First-principles data

Calculations on Eu2STe [P4/mmm, no. 123] with DFT (PBE) yield a volume of 30 Å³ per atom.
Calculations on Cr2WMoN4 [P3m1, no. 156] with r2SCAN meta-GGA yield a density of states within about 0.2 eV of the Fermi level of 0.528 states/eV per atom.